DFT results

Y₄PdAl₃ (P4/mmm)
functional: DFT-r2SCAN
bulk modulus: 72 GPa

Sr6Ta2O11 (P1)
functional: r²SCAN shifted to the HSE06 gap
refractive index at 589 nm (at 49° from a): 1.91
refractive index at 589 nm (at 19° from b): 1.92
refractive index at 589 nm (nearly perpendicular to the ab plane): 1.93

RhPt₄Zn₅ (P4/mmm)
functional: DFT-r2SCAN
volume: 13.9 Å³ per atom

YbOs₂Si₂ (I4/mmm)
functional: DFT-r2SCAN
largest spin moment within a sphere: 0.32 μB

MgPdPt₄As (P4/mmm)
functional: DFT-r2SCAN
mean Bader basin volume (Mg): 5.1 Å³
mean Bader basin volume (Pd): 16.8 Å³
mean Bader basin volume (Pt): 19.1 Å³
mean Bader basin volume (As): 12.5 Å³

CaV₃(P₂O₇)₂ (P2₁/c)
functional: r²SCAN+U
electron mass (along b): 0.57 m_e
electron mass (across that direction): 0.56 m_e

Yb₂Te₄O₁₁ (C2/c)
functional: DFT-HSE06
calculated band gap: 3.87 eV

Ni₃Rh₃Ga (R-3)
functional: DFT-r2SCAN
volume: 12.5 Å³ per atom